According to DFT (r2SCAN), a Ga atom (bonded to 4 O; 3.60 Å from the defect) at interstitial H (charge -1; as H on metal; nearest metals Ga at 1.5 Å, In at 2.3 Å, Ga at 2.3 Å, Ga at 3.5 Å and Ga at 3.5 Å) in amorphous In-Ga oxide (In:Ga = 1:5) (remark: such values missed their lab check; a learned potential made the glass; usually not the lowest form at this charge; includes a lasting rearrangement of the glass) has a quadrupole coupling C_Q of ⁷¹Ga of 26.4 MHz and a field-gradient asymmetry η of 0.66.